Calculated properties

CuC2N3 in Cmcm, C-site Ge, 1 of 12 replaced by rVV10 → ΔE_sub 1.9 eV